At the PBEsol level, Ga3V3N8 [P-6] (remark: doubtful: the gap is so narrow that the bands may be crossed or inverted) shows a computed lowest direct bandgap of 0.658 eV. In the lab, Si (phase not stated) shows a smallest direct gap of 3.4 eV (4 K). According to PBE, hexagonal diamond silicon has a computed lowest direct bandgap of 0.997 eV.